Calculated properties

Formula & Space group & experimental value & Functional & Remark & Result \\
\hline
V$_4$Si & P-4m2 & - & r2SCAN & the magnetic order is undecided & largest atomic moment 0.20 μB; magnetisation 0.09 T; size of the spin polarisation at Fermi level 18 %; lead of parallel spins over the best other order 1 meV per magnetic atom \\
FeNdC$_2$ & Cc & - & r2SCAN & 4f moments left out & largest atomic moment 1.67 μB; magnetisation 0.00 T; size of the spin polarisation at Fermi level 0.00 %; lead of parallel spins over the best other order -84 meV per magnetic atom \\
HfCuO$_3$ & P-1 & - & r2SCAN & - & largest atomic moment 0.62 μB; magnetisation 0.05 T; lead of parallel spins over the best other order -21.3 meV per magnetic atom \\
CrNbC & P4/nmm & - & r2SCAN & - & largest atomic moment 1.96 μB; magnetisation 0.00 T; size of the spin polarisation at Fermi level 0.00 %; lead of parallel spins over the best other order -196 meV per magnetic atom \\
Cr$_2$CAs & P6$_3$/mmc & - & r2SCAN & - & largest atomic moment 2.02 μB; magnetisation 0.00 T; size of the spin polarisation at Fermi level 0.00 %; lead of parallel spins over the best other order -146.7 meV per magnetic atom \\
Ga$_4$Pd$_3$Fe & R3 & - & r2SCAN & the magnetic order is undecided & largest atomic moment 2.44 μB; magnetisation 0.00 T; size of the spin polarisation at Fermi level 0.00 %; lead of parallel spins over the best other order -2 meV per magnetic atom \\
V$_2$TiO$_4$ & Pnma & - & r2SCAN+U & - & largest atomic moment 2.17 μB; magnetisation 0.00 T; lead of parallel spins over the best other order -64 meV per magnetic atom \\
IrRu$_2$O$_5$ & Pmn2$_1$ & - & r2SCAN & the magnetic order is undecided & largest atomic moment 0.24 μB; magnetisation 0.07 T; size of the spin polarisation at Fermi level 28 %; lead of parallel spins over the best other order 0.0 meV per magnetic atom \\
SnCu$_2$O$_5$ & Cmcm & - & r2SCAN+rVV10 & - & largest atomic moment 0.91 μB; magnetisation 0.00 T; lead of parallel spins over the best other order -87 meV per magnetic atom \\
MnFe$_3$O$_{10}$P$_2$ & P-1 & - & r2SCAN+U & - & largest atomic moment 4.14 μB; magnetisation 0.00 T; lead of parallel spins over the best other order -68 meV per magnetic atom \\
dimanganese silicate & Fddd & Mn2SiO4 (tephroite, Pnma): ordered moment 4.33 μB (single crystal, for Mn, 20 K, M2 site, antiferromagnetic component, in applied magnetic field, polarized neutron diffraction) & r2SCAN & - & largest atomic moment 4.08 μB; magnetisation 0.00 T; lead of parallel spins over the best other order -58 meV per magnetic atom \\
In$_2$FeSe$_3$S & P-1 & - & r2SCAN+rVV10 & - & largest atomic moment 2.87 μB; magnetisation 0.00 T; size of the spin polarisation at Fermi level 0.00 %; lead of parallel spins over the best other order -372 meV per magnetic atom \\
Be$_3$Rh$_4$Co$_3$ & P4/mmm & - & PBEsol & - & largest atomic moment 1.89 μB; magnetisation 0.00 T; size of the spin polarisation at Fermi level 0.00 %; lead of parallel spins over the best other order -5 meV per magnetic atom \\
IrMnB & Amm2 & - & r2SCAN & - & largest atomic moment 3.61 μB; size of the spin polarisation at Fermi level 4 %; lead of parallel spins over the best other order -136 meV per magnetic atom \\
VMg$_2$O$_3$ & Cm & - & r2SCAN+U & - & largest atomic moment 2.21 μB; magnetisation 0.00 T; lead of parallel spins over the best other order -193 meV per magnetic atom \\
MnSrO$_2$ & P3m1 & - & r2SCAN+U & - & largest atomic moment 3.89 μB; magnetisation 0.00 T; lead of parallel spins over the best other order -43 meV per magnetic atom \\
NiSi$_2$S$_5$ & I2$_1$2$_1$2$_1$ & - & r2SCAN+rVV10 & - & largest atomic moment 1.33 μB; magnetisation 0.00 T; lead of parallel spins over the best other order -2 meV per magnetic atom \\
YCoC & P42/mmc & - & r2SCAN & - & largest atomic moment 1.38 μB; magnetisation 0.00 T; size of the spin polarisation at Fermi level 0.00 %; lead of parallel spins over the best other order -67 meV per magnetic atom \\
Ni$_2$CoZrP & Pmmn & - & r2SCAN+rVV10 & the magnetic order is undecided & largest atomic moment 2.07 μB; magnetisation 0.45 T; size of the spin polarisation at Fermi level 30 %; lead of parallel spins over the best other order 0.0 meV per magnetic atom \\
V$_2$TiC & P4/nmm & - & r2SCAN & - & largest atomic moment 0.98 μB; magnetisation 0.00 T; size of the spin polarisation at Fermi level 0.00 %; lead of parallel spins over the best other order -63 meV per magnetic atom \\
TaMg$_2$O$_4$ & I4$_1$/amd & - & r2SCAN & the magnetic order is undecided & largest atomic moment 0.28 μB; magnetisation 0.00 T \\
Ir$_2$CoNiO$_6$ & Pmn2$_1$ & - & r2SCAN+U & - & largest atomic moment 2.52 μB; magnetisation 0.00 T; size of the spin polarisation at Fermi level 0.00 %; lead of parallel spins over the best other order -38 meV per magnetic atom \\
CoFe$_3$B$_2$ & Cmmm & - & revTPSS & - & largest atomic moment 1.96 μB; magnetisation 1.54 T; size of the spin polarisation at Fermi level 14 %; lead of parallel spins over the best other order 54 meV per magnetic atom \\
MnTi$_3$N & Pm-3m & - & r2SCAN & - & largest atomic moment 3.74 μB; magnetisation 0.42 T; size of the spin polarisation at Fermi level 37 %; lead of parallel spins over the best other order 80 meV per magnetic atom \\